Computed values

Formula & System & Method & Remark & Maximum Gibbs energy rise from the reactants or any minimum to a later transition state at 25 °C [kJ mol⁻¹] & Common logarithm of the transition-state theory (TST) rate per bond per second with 1 molar pre-associated etchant at 25 °C \\
\hline
aqueous cleavage of the Si-N bond of SiCl(OH)2-NHSiH3 (a cluster model of nitride with leftover Cl) by F⁻ with NH4⁺ & extra explicit H2O: 3, etchant: 1 mol/L, preassociated, mechanism: associative & ωB97M-V/C-PCM//B3LYP-D4 & this method missed its lab check; ωB97M-V's Si-N barriers are far below those from measured etch rates & 65.3 & 1.3 \\